compound & space group & method & remark & relative energy E_rel (reference: Cmmm ordering) [meV/atom] \\
\hline
GeSi3O8 & Imm2 & PW91 & doubtful: it includes the strain energy of another functional's geometry & 2.791 \\
VW & I41/amd & DFT (PBE) & doubtful: it includes the strain energy of another functional's geometry & 5.016 \\
NbMo & I41/amd & WC & doubtful: it includes the strain energy of another functional's geometry & 0.887 \\
YScIn2N4 & P2/m & SCAN & doubtful: it includes the strain energy of another functional's geometry & -16.94 \\
NbTi & R-3m & PW91 & doubtful: it includes the strain energy of another functional's geometry & 10.56 \\
MoReO6 & P2/m & DFT (PBE) & doubtful & 1.657 \\
ordered Hf0.25Ti0.75O2 & Imm2 & DFT (PBEsol) & doubtful: it includes the strain energy of another functional's geometry & -0.554 \\
WNb & R-3m & DFT (r2SCAN) & doubtful: it includes the strain energy of another functional's geometry & 1.908 \\